Calculated properties

## MgPd2In2 (P-3m1, no. 164)
DFT-r2SCAN results
width of the hyperbolic energy window: 0.00 eV
CIELAB chroma C*_ab: 10
L* colour parameter: 70
redness (a*): 2
CIELAB b*: -10
minimum plasma energy over polarizations: 6.52 eV

## ReRuOs2 (Pmm2), element: Ru
PBEsol, harmonic results
PBEsol rms displacement of Ru along one axis at 298 K: 0.045 Å

## MoNi2B (Pnma, no. 62)
DFT-r2SCAN results
remark: the magnetic order is undecided
net spin moment: 0.09 μB/atom

## Ba2CaBr6 (P-62m)
DFT-r2SCAN results
remark: without LO-TO splitting
highest optical phonon frequency at Γ: 150 1/cm

## Hf2BN (R3m)
DFT-PBEsol results
PBEsol (∂P/∂T)_V at 300 K: 3.93 MPa/K
PBEsol magnitude of the mean linear thermal expansivity at T = 300 K: 5.9 ×10⁻⁶ K⁻¹

## LaNiIrH2 (P-6m2, no. 187)
DFT-r2SCAN results
calculated density: 10.37 g/cm^3
decomposition energy ΔE_d (compound minus competing phases): 184 meV per atom
E_coh per atom: 4.48 eV/atom
electronic density of states at the Fermi level N(E_F): 0.27 per eV per atom

## BeSi2P2 (I4_1/amd, no. 141)
DFT-r2SCAN results
volume: 17.4 A^3/atom

## Ba3SrSn3Si (Imm2)
DFT-PBEsol results
net spin moment: 0.00 μB/atom

## PbPd(CO3)2 (P-1, no. 2)
B3LYP results
calculated smallest valence-to-conduction band separation at the same k-point: 3.92 eV
calculated density: 4.68 g/cm^3

## Li3SbS3 (R3m)
DFT-r2SCAN results
calculated E_gap: 2.97 eV

## Li2WO4·H2O (P1, no. 1)
DFT-PBEsol results
maximum longitudinal piezoelectric constant e_33: 1.08 C/m2
maximum thickness-extensional electromechanical coupling k_t²: 37.6 %

## Ti2AsPo2 (R-3m, no. 166)
r2SCAN+rVV10 results
lowest optical phonon frequency at Γ: 55 1/cm
maximum phonon frequency ω_max at the Gamma point (no NAC): 281 1/cm

## Pd2CuH2 (I4/mmm, no. 139)
linear response in PBEsol results
electron-phonon coupling constant λ: 0.40

## LaZn2Al2 (I4/mmm, no. 139)
DFT-r2SCAN results
electrical resistivity of a square nanowire 8 nm wide at 300 K (r2SCAN): 32.9 micro-ohm cm
κ_e at 300 K: 53 W/m·K

## RbAlTiO4 (Pmm2, no. 25)
DFT-r2SCAN results
calculated density: 3.12 g/cm^3
decomposition energy ΔE_d (compound minus competing phases): 27 meV per atom
E_coh per atom: 5.94 eV/atom

## La3Pt4Zn4 (Immm, no. 71)
r2SCAN with the coupling to phonons results
r2SCAN Sommerfeld coefficient: 18.13 mJ/(mol K²)

## HoAl2 (Fd-3m)
DFT-r2SCAN results
electron-phonon resistivity at 300 K: 33.4 micro-ohm cm

## Cd2PbP2 (P-3m1)
DFT-r2SCAN results
net spin moment: 0.00 μB/atom

## Th3Sb4 (I-43d, no. 220)
DFT-HSE06 results
calculated smallest valence-to-conduction band separation at the same k-point: 0.60 eV
calculated density: 9.43 g/cm^3
decomposition energy ΔE_d (compound minus competing phases): -100 meV per atom

## Ba5Ac2Nb16O40 (Pm)
DFT-r2SCAN results
calculated density: 6.25 g/cm^3
decomposition energy ΔE_d (compound minus competing phases): 40 meV per atom
E_coh per atom: 6.73 eV/atom
electronic density of states at the Fermi level N(E_F): 0.16 per eV per atom

## CsLaHg2Cd2 (P-3m1, no. 164)
phonons alone in r2SCAN, at 300 K results
electron mean free path λ at 300 K (r2SCAN): 3.9 nm

## NbW3 (Fm-3m, no. 225)
PBEsol, quasi-harmonic to first order results
direction-averaged linear CTE at 300 K from PBEsol: 4.6 ×10⁻⁶ K⁻¹
linear thermal expansivity α averaged from 300 K to 1000 K using the PBEsol functional: 4.8 ×10⁻⁶ K⁻¹
Grüneisen γ (PBEsol, 300 K): 1.60

## L12 hafnium trialuminide
DFT-r2SCAN results
net spin moment: 0.00 μB/atom

## KCaAs (P4/nmm)
r2SCAN+rVV10 results
calculated E_gap: 1.94 eV

## potassium lead tribromide (R-3, no. 148)
r2SCAN+rVV10 results
net spin moment: 0.00 μB/atom

## RbNbSeS2 (Cmc2_1, no. 36)
DFT-r2SCAN results
net spin moment: 0.00 μB/atom

## RbAuC4 (P6/mmm, no. 191)
DFT-PBE results
calculated density: 4.84 g/cm^3
decomposition energy ΔE_d (compound minus competing phases): -21 meV per atom
E_coh per atom: 6.00 eV/atom
electronic density of states at the Fermi level N(E_F): 0.16 per eV per atom

## Lu2TeS2 (R-3m, no. 166)
DFT-HSE06 results
calculated smallest valence-to-conduction band separation at the same k-point: 3.60 eV

## Lu2Si2O7 (C2/m)
DFT-r2SCAN results
m_e*: 0.49 mₑ

## LuSi3 (Cmcm, no. 63)
r2SCAN+rVV10 results
formation enthalpy: -0.35 eV/atom

## Y2O2Se (I4/mmm)
DFT-r2SCAN results
calculated density: 5.44 g/cm^3
decomposition energy ΔE_d (compound minus competing phases): 45 meV per atom
E_coh per atom: 6.67 eV/atom

## Zn4P2Se (P4_2/nmc, no. 137)
DFT-r2SCAN results
calculated density: 4.91 g/cm^3
decomposition energy ΔE_d (compound minus competing phases): 18 meV per atom
E_coh per atom: 2.59 eV/atom